Simulation summary

AgMgF4 in P21/c, (001) surface plane, 8.1 Å thick film | TASK | average DOS within approximately ±0.2 eV of the Fermi level: 0.750 states/eV per atom
CdSrAsI in R-3m | HSE12 | theoretical minimum direct band gap: 1.684 eV | directionally averaged hole effective mass (harmonic mean): 0.340 m0
Cr3Hf3AsP2 in P-62m | MGGAC | theoretical energy gap: 0.00 eV
SnPb3S4 in P21/m, (010) surface plane, 6.2 Å thick film | DFT (r2SCAN) | surface energy: 0.44 J/m2
SnRaF6 in R-3, neutral interstitial Li atom (Li_{i}), calculated in a cell of 24 atoms | DFT (PBEsol) | theoretical width of the largest electronic gap close to EF: 3.752 eV | theoretical E_gap (HOMO-LUMO): 0.000 eV
GaAu6Mg5 in C2/m, neutral Mg antisite on the Au site (MgAu) (next to 6 Au, 1 Ga and 7 Mg), calculated in a cell of 24 atoms | LDA+SOC (remark: doubtful) | average DOS within approximately ±0.4 eV of the Fermi level: 0.313 states/eV per atom
Zn6S5Te in C2, (100) surface plane, 11.6 Å thick film | DFT (PBEsol) | E_vac − E_VBM: 5.65 eV
elpasolite-type FeLiK2F6, Br substitutional on F (BrF), 1/24 substitution | PBEsol+DMFT | largest long-lived d-shell local moment in the paramagnetic state: 4.812 Bohr magnetons | maximum equal-time d-shell moment: 4.830 Bohr magnetons
SnPbSSe in Pm, 2D sheet, 1L | HISS | theoretical minimum direct band gap: 1.823 eV
ordered Sr4Te2.5Se0.5 in C2/m | hybrid DFT (HSE06) | theoretical energy gap: 0.00 eV
Au2Nb in Cmcm, (001) surface plane, 7.2 Å thick film | DFT (PBEsol) | average DOS within approximately ±0.2 eV of the Fermi level: 0.679 states/eV per atom
Al4N3P in Cmc21, neutral N monovacancy (VN) (site 1 of 2), calculated in a cell of 48 atoms | DFT (PBEsol) | net spin magnetic moment per cell: 1 Bohr magnetons | highest spin moment of any atom: 0.051 Bohr magnetons
Sn3Zn4AuSr2 in P-4m2, neutral Sn monovacancy (VSn) (4-fold site), 30-atom supercell, referenced to the pure elements | DFT (r2SCAN) | defect formation enthalpy ΔHf: 1.34 eV
Ti2HfSiO8 in Cmm2, Fe substitutional on Ti (FeTi) (site 2 of 2), 1/4 substitution | r2SCAN+rVV10 | substitution energy: 6.13 eV
Cd2SPo in I-42d | PET-MAD-S 1.6 (machine-learned potential) | lowest zone-center optical phonon frequency (negative if imaginary): 32.37 1/cm
Cu2Pt3Mo in P4/mmm | DFT (PBEsol) | average DOS within approximately ±0.2 eV of the Fermi level: 0.612 states/eV per atom
HfAg2RbCsSe4 in P2, neutral Hf antisite on the Ag site (HfAg) (site 2 of 2), calculated in a cell of 36 atoms | hybrid DFT (HSE06) | theoretical width of the largest electronic gap close to EF: 1.531 eV | theoretical E_gap (HOMO-LUMO): 0.621 eV | net spin magnetic moment per cell: 1 Bohr magnetons | highest spin moment of any atom: 0.181 Bohr magnetons
Cs3SO4F in P-43m, Se substituting for F, 1 in 4 | DFT (PBEsol) (remark: doubtful: differences from other cells or methods may come from unequal k-meshes, smearings or other settings) | highest spin moment of any atom: 0.738 Bohr magnetons
SnMgGe2O6 in C2/c, (001) surface plane, 5.4 Å thick film | r2SCAN+rVV10 | surface energy: 0.73 J/m2
SnPt2LaP in P4/nmm | DFT (r2SCAN) | theoretical energy gap: 0.00 eV
Mo2VTi2, film, in (0001) orientation,, ~14 Å thick, indexed on the ordered crystal's axes, outermost Ti replaced by Sc | DFT (r2SCAN) | average DOS within approximately ±0.2 eV of the Fermi level: 0.990 states/eV per atom
1T-SiTe2 in P-3m1 | HSE06+D3(BJ) | average DOS within approximately ±0.4 eV of the Fermi level: 0.290 states/eV per atom
YKSiS4 in P21, Zr substitutional on Y (ZrY), 1/4 substitution | DFT (LDA) (remark: doubtful: it includes the strain energy of another functional's geometry) | substitution energy: 2.18 eV
Ga2Pd4ScMg in R-3m | DFT (r2SCAN) | atomic volume: 15.4 A^3/atom